Computed values

[r²SCAN+U shifted to the HSE06 gap] trigonal Ag2FeCrO4 [P-3m1, #164]: n∞ = 2.45, optical permittivity ε_opt = 6.02, 589 nm refractive index = 2.62, zero-frequency electronic birefringence Δn(0) = 0.094, birefringence value (Δn) at λ = 589 nm = 0.113, E_onset (direct absorption, α = 1/μm) = 2.85 eV